DFT results

When Fm-3m ZrO2 (111)/P6_3mc AlN (0001)A is calculated with r2SCAN+rVV10, the work of interfacial separation is 3.11 J/m2, the shortest interatomic distance across the interface is 1.71 Å and the interface dipole potential is -1.20 eV. We ran r2SCAN+rVV10 with HSE06 band edges on the Pbam Ru5Si3 (010)/Fd-3m Ge (100) contact, lattice match 2 (remark: this method failed a lab check: a barrier's change between two metals on one substrate) and found that its electron injection barrier is 0.747 eV and its hole injection barrier is -0.0764 eV. We ran r2SCAN+rVV10 on P4/nmm BiOCl (001)/I4_1/a BaMoO4 (001) and found that its work of interfacial separation is 0.530 J/m2, its shortest interatomic distance across the interface is 3.01 Å and its interface dipole potential is 0.543 eV. We ran r2SCAN+rVV10 on Pm-3m BaSnO3 (100)/I4/mmm Rb2HgO2 (001) and found that its work of interfacial separation is 1.78 J/m2, its shortest interatomic distance across the interface is 2.19 Å and its interface dipole potential is 4.04 eV.